[PBE0-D3(BJ)/SMD//B3LYP-D4] the aqueous cleavage of the Si-H bond of SiH-H on an edge of a ten-atom cage cut from silicon and capped with H, as on a (100) face (a cluster model of silicon) by F⁻ with NH4⁺, 3 further explicit waters, etchant at 1 mol/L, its parts already together, direct path with no adduct (remark: this method missed its lab check): relative Gibbs energy of the pre-reactive complex (25 °C, separated reactants as zero) = 25.2 kJ mol⁻¹, ΔG_TS relative to the free reactants at 25 °C (Si–F formed, Si–H broken, H transferred) = 92.2 kJ mol⁻¹, Gibbs free energy of the product complex relative to the separated reactants at 25 °C = -4.4 kJ mol⁻¹
[ωB97M-V/SMD//B3LYP-D4] hydrolysis of the Si–O bond in SiF3-OSn(OH)3 (tin silicate cluster model) by water in aqueous solution, associative route in pure H₂O, 3 explicit waters in addition to the reactants (remark: this method missed its lab check; includes the metal's uptake of water; the metal may hold too few waters; forms with a further bridge, which can be much lower, were left out): relative Gibbs energy of the pre-reactive complex (25 °C, separated reactants as zero) = -49.9 kJ mol⁻¹, G(TS1) − G(separated reactants) for Si–O formation at 25 °C = -23.7 kJ mol⁻¹, relative free energy ΔG of the adduct IM1 at 25 °C (separated reactants taken as zero) = -28.9 kJ mol⁻¹, Gibbs energy ΔG of the 2nd intermediate (addition complex) relative to the infinitely separated reactants at 25 °C = -43.2 kJ mol⁻¹, ΔG(separated reactants → TS3) at 25 °C with 2 H transfers in TS3 = -9.8 kJ mol⁻¹, relative Gibbs energy of intermediate 3 (adduct, 25 °C, separated reactants = 0) = -34.4 kJ mol⁻¹
[ωB97M-V/C-PCM//B3LYP-D4] aqueous-phase hydrolysis of the Ga-N linkage by H3O⁺ in the Ga(OH)2(H2O)-NH2 cluster representing GaN, 3 extra explicit H2O, [etchant] = 1 M, hydrolysis pathway (remark: this method missed its lab check; includes the metal's uptake of water; the metal may hold too few waters): relative Gibbs energy of the pre-reactive complex (25 °C, separated reactants as zero) = -19.2 kJ mol⁻¹
[LC-ωPBE-D3(BJ)/SMD//B3LYP-D4] Si-Si bond oxidation by peracetic acid in water (Si cluster model SiF3-Si(OH)3), 3 additional explicit water molecules, 1 M etchant, stepwise oxidation (remark: this method missed its lab check): relative Gibbs energy of the pre-reactive complex (25 °C, separated reactants as zero) = 13.4 kJ mol⁻¹, ΔG_TS1 referenced to the separate reactants (Si–O bond making and H transfer, T = 25 °C) = 27.4 kJ mol⁻¹, relative Gibbs energy of the intermediate adduct (25 °C, separated reactants taken as zero) = 15.7 kJ mol⁻¹, Gibbs free energy of TS2 (Si–O formation, Si–Si and O–O cleavage, H transfer) relative to the separated reactants at 25 °C = 53.8 kJ mol⁻¹, Gibbs free energy of the product complex relative to the separated reactants at 25 °C = -566.1 kJ mol⁻¹
[LC-ωPBE-D3(BJ)/SMD//B3LYP-D4] aqueous-phase silicon–carbon bond oxidation of Si(OH)F2-CH3 (a model cluster for a low-dielectric-constant organosilicate) with H2SO5 as the oxidant, 3 extra explicit H2O, preassociated etchant at 1 mol/L, multistep oxidation (remark: this method missed its lab check): relative Gibbs energy of the pre-reactive complex (25 °C, separated reactants as zero) = 19.7 kJ mol⁻¹, first transition-state Gibbs energy referenced to infinitely separated reactants (silicon–oxygen bond formation and 2 hydrogen transfers, 25 °C) = 59.8 kJ mol⁻¹, relative Gibbs energy of the intermediate adduct (25 °C, separated reactants taken as zero) = 59.2 kJ mol⁻¹, Gibbs energy of the second transition state relative to the separated reactants (C-O forms, Si-C breaks, O-O breaks and 2 H transfers, 25 °C) = 171.2 kJ/mol, Gibbs free energy of the product complex relative to the separated reactants at 25 °C = -316.4 kJ mol⁻¹
[PBE0-D3(BJ)/SMD//B3LYP-D4] aqueous-phase hydrolysis of the Zr-O linkage by H3O⁺ in the ZrF3-OZr(OH)3 cluster representing ZrO2, 3 extra explicit H2O, [etchant] = 1 M, hydrolysis pathway (remark: this method missed its lab check; includes the metal's uptake of water; the metal may hold too few waters; forms with a further bridge, which can be much lower, were left out): relative Gibbs energy of the pre-reactive complex (25 °C, separated reactants as zero) = -93.4 kJ mol⁻¹
[ωB97M-V/SMD//B3LYP-D4] hydrolytic Si–Cl bond cleavage by aqueous acid (H3O⁺) in the Si(SiH3)3–Cl cluster model of halogen-etched Si, with 4 extra explicit water molecules and 1 M etchant, via an associative route (remark: this method missed its lab check; probably too high, as the hydronium must stay beside the bond): relative Gibbs energy of the pre-reactive complex (25 °C, separated reactants as zero) = 29.8 kJ mol⁻¹, relative Gibbs energy of the intermediate adduct (25 °C, separated reactants taken as zero) = 42.2 kJ mol⁻¹, ΔG_TS2 (Si-Cl breaking + 2 H transfers, T = 25 °C, relative to the free reactants) = 50.9 kJ mol⁻¹, Gibbs free energy of the product complex relative to the separated reactants at 25 °C = 45.9 kJ mol⁻¹
[LC-ωPBE-D3(BJ)/SMD//B3LYP-D4] aqueous Ge–N bond cleavage by HF and H3O⁺ in the GeF3-NHGe(OH)3 cluster model of an oxidized germanium nitride surface, 3 more waters included explicitly, 1 mol dm⁻³ etchant with its components already associated, proceeds associatively (remark: this method missed its lab check): relative Gibbs energy of the pre-reactive complex (25 °C, separated reactants as zero) = 34.5 kJ mol⁻¹, relative free energy ΔG of the adduct IM1 at 25 °C (separated reactants taken as zero) = 6.4 kJ mol⁻¹, Gibbs free energy of TS2 (3 H transfers) relative to the separated reactants at 25 °C = 14.7 kJ mol⁻¹, Gibbs energy ΔG of the 2nd intermediate (addition complex) relative to the infinitely separated reactants at 25 °C = -14.9 kJ mol⁻¹, G(TS3) − G(separated reactants) at 25 °C for forming the Ge–F bond with 2 H transfers = -2.6 kJ mol⁻¹, relative Gibbs energy of intermediate 3 (adduct, 25 °C, separated reactants = 0) = -55.1 kJ mol⁻¹